crystal  space group  system  functional  remark  highest optical phonon frequency at Γ [cm^-1]
γ-MoC  -  under biaxial strain of +2% in the (0001) plane  PET-OMAD-S (machine-learned potential)  without LO-TO splitting  572
CdHgZn2Te4  P3m1, no. 156  -  PET-OMat-S (machine-learned potential)  without LO-TO splitting  172